1. AlNb [Fd-3m, #227]: r²SCAN near-Fermi-level density of states (DOS, window half-width ≈ 0.2 eV) 0.674 states/eV per atom, isotropically averaged Drude plasma energy 5.152 eV, orientationally averaged ρλ figure of merit 10.66 10⁻¹⁶ Ω m²
2. Hf$_{3}$Si [I4/mmm, #139]: HSE near-Fermi-level density of states (DOS, window half-width ≈ 0.2 eV) 0.425 states/eV per atom, avg. Fermi velocity v$_{F}$ 5.237 10⁵ m/s
3. Zn$_{3}$Au$_{2}$Ni [P4/mmm, #123]: r²SCAN near-Fermi-level density of states (DOS, window half-width ≈ 0.2 eV) 0.335 states/eV per atom, c-axis Drude plasma frequency 6.820 eV, orientationally averaged ρλ figure of merit 9.018 10⁻¹⁶ Ω m², ρλ perpendicular to the c-axis 8.132 10⁻¹⁶ Ω m², c-axis resistivity–mean free path product 11.53 10⁻¹⁶ Ω m²
4. SnAg$_{2}$STe$_{2}$ [P3m1, #156]: optB88-vdW near-Fermi-level density of states (DOS, window half-width ≈ 0.2 eV) 0.672 states/eV per atom
5. IrTi$_{5}$ [Cmmm, #65]: DFT-LDA near-Fermi-level density of states (DOS, window half-width ≈ 0.2 eV) 1.390 states/eV per atom
6. Ga$_{3}$Y$_{4}$Mg [P4/mmm, #123]: MS2 near-Fermi-level density of states (DOS, window half-width ≈ 0.2 eV) 0.569 states/eV per atom
7. SnRh$_{2}$Y [I4/mmm, #139]: GGA-PBEsol near-Fermi-level density of states (DOS, window half-width ≈ 0.2 eV) 0.384 states/eV per atom, avg. Fermi velocity v$_{F}$ 5.549 10⁵ m/s, G$_{Hill}$ 55.52 GPa, E$_{VRH}$ 148.7 GPa, elastic constant C$_{11}$ 208.4 GPa, elastic constant C$_{12}$ 114.9 GPa
8. Mo2GaC MAX phase [P63/mmc]: GGA-PBEsol near-Fermi-level density of states (DOS, window half-width ≈ 0.2 eV) 0.558 states/eV per atom, energy per atom referenced to the R3m structure -1.98 meV/atom
9. ScCuGe [P-62m]: DFT-LDA near-Fermi-level density of states (DOS, window half-width ≈ 0.2 eV) 0.176 states/eV per atom
10. ordered Ba$_{0.5}$Ca$_{0.5}$Zn$_{0.5}$Mg$_{0.5}$ [F-43m, #216]: r²SCAN+rVV10 near-Fermi-level density of states (DOS, window half-width ≈ 0.2 eV) 0.854 states/eV per atom, avg. Fermi velocity v$_{F}$ 3.798 10⁵ m/s
11. Ti [P6/mmm], +2.4% uniaxial strain along [1-100], other dimensions held: vdW-DF-cx (remark: doubtful: the average over energy may be far from the value at the Fermi level itself, and can even change the other way) near-Fermi-level density of states (DOS, window half-width ≈ 0.2 eV) 1.029 states/eV per atom
12. GaAgPdCa [R3m, #160], on the lattice of CaPdCuGa: r²SCAN+SOC near-Fermi-level density of states (DOS, window half-width ≈ 0.2 eV) 0.455 states/eV per atom, avg. Fermi velocity v$_{F}$ 7.405 10⁵ m/s